Formula; Space group; System; Functional; Remark; Result
CHCHCHCC/β-Mo2N(001) (mixed Mo/N termination); -; -; rev-vdW-DF2; this method missed its lab check; formation energy (against CH4(g) and H2(g)) 4.52 eV
Ru(0001), with a quarter layer of O in hcp hollows (2×2); -; "surface Ru atom (bonded to 9 Ru, and to N of the adsorbate; 1.1 Å below the adsorbate-free surface's top heavy atom) beside intact adsorbed NMe3, coverage 0.99 per nm²"; r2SCAN+rVV10; -; "shortest bond length Ru-Ru 2.63 Å; longest bond length Ru-Ru 2.71 Å; bond length Ru-N (to the adsorbate) 2.41 Å"
gas-phase reaction ZnMe(nBu) → ZnHMe + C4H8; -; C4H8: 1-butene; ωB97M-V//PBE0-D3(BJ); not checked against measurements; "activation enthalpy at 298 K (one step) 180.5 kJ/mol; Gibbs energy of activation at 298 K and 1 bar (one step) 185 kJ/mol; Gibbs energy of activation at 500 K and 1 bar (one step) 188 kJ/mol; Gibbs energy of activation at 700 K and 1 bar (one step) 190 kJ/mol"
intermetallic Al3Sc; Pm-3m, #221; isolated [110] nanowire with a diameter of 0.55 nm, made, 8-atom Al6Sc2 repeat unit, axial transport at 300 K; r2SCAN meta-GGA; "not checked against measurements; another spin state competes"; "ballistic conductance (Fermi level shifted by -0.2 eV) 3.00 G₀; ballistic conductance (Fermi level shifted by -0.1 eV) 3.01 G₀; ballistic conductance (Fermi level shifted by +0.1 eV) 4.66 G₀; ballistic conductance (Fermi level shifted by +0.2 eV) 3.42 G₀"
bare m-HfO2(-111) surface; -; "C atom (in C2H6N; bonded to 3 H and N; C-N 1.46 Å) of reacted SiMe2(NMe2)2 (split into C4H12NSi (on Hf and O) and C2H6N (on Hf)), surface coverage 0.76 nm⁻²"; r2SCAN+rVV10; other products may be lower; "shortest bond length C-H 1.09 Å; longest bond length C-H 1.10 Å; height above the adsorbate-free surface's top heavy atom 1.9 Å"
CH3CHC(O)CHCHCCH + O → CH2CHC(O)CHCHCCH + OH reaction with all species adsorbed on Mo(110); -; -; harmonic transition-state theory on optB88-vdW//rev-vdW-DF2; the same calculation in rev-vdW-DF2 missed its lab check on barriers; "log10 of the forward rate constant in s⁻¹ (200 °C, per site at unit coverages) -1.7; log10 of the forward rate constant in s⁻¹ (300 °C, per site at unit coverages) 0.8; log10 of the forward rate constant in s⁻¹ (400 °C, per site at unit coverages) 2.5; log10 of the backward rate constant in s⁻¹ (300 °C, per site at unit coverages) 5.9"
bare TiN(100); -; "reaction MoCl5 → MoCl4* + Cl* at a full inhibitor layer of ethanol (bound by EtOH → C2H5O* + ½ H2; 6.7 per nm²), less one molecule per cell,, 1.78 nm² cell, gas at 10 Pa"; transition-state theory on optB88-vdW//r2SCAN+rVV10; "not checked against measurements; from a constrained structure, not a true saddle; with estimated vibrations"; log10 of the rate constant of the reaction from the adsorbed state in s⁻¹ (400 °C) 8.2
amorphous Al2O3 on monolayer MoS2; -; "O atom (bonded to 4 Al at 1.90 to 1.96 Å; 6.5 Å into the amorphous Al2O3 from the interface) in a stack"; PBEsol ΔSCF on HSE06+D3(BJ) geometries; "atoms' shifts narrowly missed their lab check; one small model of the interface"; "core-level O 1s binding-energy shift (relative to the mean line inside the amorphous Al2O3) 0.51 eV; initial-state part of the O 1s shift (relative to the mean line inside the amorphous Al2O3) 0.57 eV; final-state (screening) part of the O 1s shift (relative to the mean line inside the amorphous Al2O3) -0.06 eV"
N on O's site in amorphous In-Ga-Zn oxide (In:Ga:Zn = 2:1:2); -; at an O site originally bonded to Ga at 1.90 Å, Zn at 2.05 Å, Zn at 2.05 Å, Zn at 2.05 Å; HSE06 (relaxed in HSE06); "a learned potential made the glass; not checked against measurements, and a related check on crystals missed; one site in one model"; reaction energy of filling the O vacancy (negative if favourable) (from ½N2, charge 0 when empty and -1 when filled, Fermi level at the conduction band minimum) -0.12 eV
methylated amorphous SiO2 (a model of SiOCH), with 2.8 Si-CH3 and 1.4 OH per nm², carrying the product of Ru(chd)(CO)3 → Ru(chd)(CO)2* + CO; -; reaction Ru(chd)(CO)2* + H2 → Ru(chd)(CO)2(H2) (which leaves the surface), in-plane cell area 1.45 nm²; rev-vdW-DF2//r2SCAN+rVV10; "not checked against measurements; one patch of a glass that a learned potential made; the slab may have a lower form"; "activation barrier (from the adsorbed state) 0.32 eV; transition-state energy (relative to the separated reactants) 0.23 eV; reaction energy (from the separated reactants to the adsorbed products) -0.34 eV; reaction energy (from the separated reactants to the separated products) 0.15 eV; desorption energy of the gaseous product 0.49 eV"
β-Si3N4; -; Si-on-N antisite defect adjacent to a B-for-Si substitution, defect charge +1, C1 point symmetry; PBEsol at r2SCAN's lattice; -; mean distance from B to 3 N neighbours (for the defect's B) 1.523 Å
H-passivated Si(100)-2×1 with each dimer atom bonded to one H; -; reaction Si-H* + HfCp(NMe2)3 → Si-NMe2* + HfH(C5H5)(NMe2)2 (HfCp(NMe2)3 = (cyclopentadienyl)tris(dimethylamido)hafnium), 1.18 nm² surface unit cell, gas-phase pressure of 10 Pa; transition-state theory on r2SCAN+rVV10; "this method missed its lab check on sticking probabilities; a lower path may exist; with estimated vibrations"; "log10 of the net rate per site in s⁻¹, ignoring competing reactions (150 °C) -9.1; log10 of the net rate per site in s⁻¹, ignoring competing reactions (250 °C) -7.8; log10 of the net rate per site in s⁻¹, ignoring competing reactions (350 °C) -6.9; log10 of the net rate per site in s⁻¹, ignoring competing reactions (450 °C) -6.2"
isolated Si⁰–I⁰ atom pair; -; lowest state found, referenced to the free atoms; scalar-relativistic ωB97M-V; not checked against measurements; "interaction energy (1.2 Å apart) 63.34 eV; interaction energy (1.3 Å apart) 43.46 eV; interaction energy (1.4 Å apart) 29.10 eV; interaction energy (1.5 Å apart) 18.75 eV; interaction energy (1.6 Å apart) 11.40 eV; interaction energy (1.8 Å apart) 2.747 eV"
clean (001) surface of monoclinic WO3; -; ordered monolayer of the carboxylic acid C11H5F17O2 (R-COOH → RCOO* + H*, R = 1H,1H,2H,2H-perfluorodecyl, H* on a surface anion); r2SCAN+rVV10 on rev-vdW-DF2 geometries; "not checked against measurements; a small difference, which magnifies errors; at one density or more, protons moved, so the layer isn't quite the equation's product"; reaction energy per added molecule (on going from 1.84 to 3.69 per nm², negative if favourable) -2.3 eV
pristine Co(0001); -; ordered monolayer of the carboxylic acid C7H6O2 (R-COOH → RCOO* + ½ H2, R = phenyl), molecular coverage 3.81 nm⁻², 2 per periodic cell; r2SCAN+rVV10 on rev-vdW-DF2 geometries; "not checked against measurements; uncertain by about 0.2 μB"; change in the ferromagnetic slab's spin moment on coating 0.4 μB per molecule
V_OH defect (one H inside an O vacancy) in amorphous InGaZnO4; -; mean over 7 sites with 1 In + 1 Ga + 1 Zn around the site; HSE06 hybrid DFT; "a learned potential made the glass; not checked against measurements; the RPA puts such levels lower in energy; leaves out sites that trap nothing; some of its traps are shallow in r2SCAN, and may ionise in a larger cell"; transition level below conduction band (+1/-1) -0.75 eV
gas-phase oxidative addition Mo(CH2CHCH2)Cp(CO) + HCl → MoH(CH2CHCH2)CpCl(CO); -; -; ωB97X-D3(BJ); -; "Hirshfeld charge on the Mo in the first reactant 0.43 e; Cl-H distance (reacting bond in the second reactant) 1.28 Å; Cl-H Mayer bond order (reacting bond in the second reactant) 0.99; Hirshfeld charge on the Cl in the second reactant -0.13 e"
short-circuited Pt(001)/BaTiO3(001)/Pt(001) capacitor with a tetragonal P4mm film; -; 21 cation planes thick, ending in BaO, fcc Pt strained to fit the film, abrupt single-domain model, planes counted from the interface that the polarization points away from; r2SCAN+rVV10; not checked against measurements; "mean cation Bader charge in cation plane 1 1.50 e; mean cation Bader charge in cation plane 2 2.27 e; mean cation Bader charge in cation plane 3 1.57 e; mean cation Bader charge in cation plane 4 2.28 e; mean cation Bader charge in cation plane 5 1.56 e; mean cation Bader charge in cation plane 6 2.28 e"
In-Ga-Zn oxide (amorphous, 4:1:1 metal atomic ratio); -; O atom (bonded to 3 In and 1 Zn at 2.08 to 2.21 Å), defect-free, melt-quenched sample 3; HSE06 on r2SCAN geometries; "such values missed their lab check; a learned potential made the glass"; quadrupole coupling C_Q of ¹⁷O 2.58 MHz
gas-phase DEA channel Zn(NH2)2 + e⁻ → Zn(NH2) + NH2⁻; -; -; PBE0-D3(BJ)//ωB97X-D3(BJ); not checked against measurements; thermochemical threshold energy at 0 K 2.95 eV
intermetallic Ru2Al3; I4/mmm, #139; F diffusing interstitially, highest-D direction, (001) in-plane, exposed to HF and H2 each at 1 bar, Henrian behavior and no compound precipitation assumed; RPBE + harmonic transition-state theory on rescaled r2SCAN geometries and vibrations; "not checked against measurements; the barrier differs much at the rougher settings that chose the path"; "log10 of the permeability in atoms/(m s) (100 °C) -26.9; log10 of the permeability in atoms/(m s) (400 °C) -7.1; log10 of the permeability in atoms/(m s) (800 °C) 2.2"
amorphous oxide of In and Zn in the atomic ratio 1:3; -; O atom (neighbours Zn at 1.89 Å (which has 4 O), Zn at 1.93 Å (4 O), Zn at 1.95 Å (4 O), Zn at 1.96 Å (4 O)), defect-free, melt-quenched sample 4; r2SCAN meta-GGA; "not checked against measurements; a learned potential made the glass"; initial-state O 1s binding-energy shift (relative to its element's mean in the defect-free film) -0.21 eV
amorphous oxide of In and Ga in the atomic ratio 2:1; -; O atom (bonded to 1 In and 2 Ga at 1.81 to 2.19 Å), defect-free, melt-quenched sample 1; LAK on r2SCAN geometries; "such values missed their lab check; a learned potential made the glass; the sign means little, as η is near 1"; quadrupole coupling C_Q of ¹⁷O -3.65 MHz
V_O near the a-HfO2/a-InGa3Zn2O8 interface; -; z = 1.7 Å into a-InGa3Zn2O8 (z = 0 at interface 2), bonding neighbors: 2 Ga, 1 In, 1 Zn, E_F = 0 at the a-InGa3Zn2O8 VBM, O2 molecules as chemical potential reference; HSE06 hybrid DFT; "one site in one model; not converged with the cell's size; not checked against measurements"; formation energy (charge +1) 1.39 eV
a Si dangling bond (backed by three Si) near the interface of HfO2/SiO2 on Si(001) (model 2); -; 0.6 Å into the Si from interface 4, the lower (001) face of Si against SiO2; TASK; "one site in one model; the same calculation in HSE06 failed its lab check"; transition level above valence band of Si (0/-1) 0.61 eV
In-Ga-Zn oxide (amorphous, 2:1:1 metal atomic ratio); -; "O atom (bonded to 1 In and 2 Ga; 3.08 Å from the defect) at an O vacancy holding one H (charge +1; as H on metal; the missing O was bonded to 2 In and 1 Ga; nearest metals In at 2.1 Å, In at 2.1 Å, Ga at 2.8 Å, Zn at 3.7 Å and Ga at 3.9 Å)"; r2SCAN meta-GGA; "not checked against measurements; a learned potential made the glass; includes a lasting rearrangement of the glass; without the cell's charged background, about 0.2 eV higher per unit of positive charge; with the core hole its sign may differ"; "initial-state O 1s binding-energy shift (relative to its element's mean in the defect-free film) -0.12 eV; initial-state O 1s binding-energy shift (relative to the same atom without the defect) 0.21 eV"
InMe3 adsorbed on bare GaAs(110); -; coverage 0.74 per nm², reacted: split into InC2H6 (on As) and CH3 (on Ga), 1 In-C bond opened; RPBE-D3//r2SCAN+rVV10; "the same calculation in r2SCAN+rVV10 missed its lab check; other products may be lower"; reactive adsorption energy from the gas (negative if exothermic) -1.49 eV
aqueous cleavage of the Si-O bond of SiF3-OSO2OH (a cluster model of SiO2 in sulfuric acid) by F⁻; -; 3 extra explicit H2O, [etchant] = 1 M, associative alternative to the lowest pathway found; ωB97M-V/SMD//B3LYP-D4; this method missed its lab check; Gibbs energy barrier at 25 °C (largest rise from the reactants or any minimum reached first) 23.8 kJ/mol
S at the Ir/TaN coincidence phase boundary, (111) plane of Ir against the Ta-terminated (0001) plane of WC-type TaN; -; Γ = 1/1.02 atoms/nm², 16:13 interface supercell, twisted by 13.9°, TaN lattice strained 2.7% and 2.7%; DFT (PBEsol); "not checked against measurements; an idealized interface, with no sites tried inside the TaN"; segregation energy from a substitutional site in bulk Ir (negative if bound) (most stable site) -1.07 eV
unsupported 6-cation-layer ZrO2 (001) slab cleaved from the tetragonal P42/nmc phase; -; hkl in the 3.6 × 3.6 × 5.2 Å cell setting, NH-for-O substitution at 2 per 26 Å² on each face; r2SCAN+rVV10; not checked against measurements; "mean bond length of O bound to 4 cations (at the surface) 2.24 Å; mean Bader charge of O bound to 4 cations (at the surface) -1.35 e"
HCHO adsorbed on the (131) surface of C54-phase TiSi2 with mixed Si/Ti termination (lattice parameters a < b < c); -; -; rev-vdW-DF2; -; "zero-point energy change on adsorption 0.1 eV; net Bader charge on the adsorbate -1.08 e; work function change on adsorption (one adsorbate per 1.11 nm²) 0.09 eV; highest harmonic wavenumber of the adsorbate 2950 cm-1"
AlCl3 adsorbate on a hydroxylated α-Al2O3(0001) surface with a bridging OH coverage of 15.3 per nm²; -; non-dissociative adsorption, θ = 0.73 nm⁻²; r2SCAN+rVV10; -; "deformation energy of the surface 0.89 eV; deformation energy of the adsorbate 0.96 eV; interaction energy of the deformed adsorbate and surface -4.42 eV; nonlocal dispersion term of the adsorption energy -0.37 eV; zero-point energy change on adsorption 0.04 eV; highest harmonic wavenumber of the adsorbate 647 cm-1"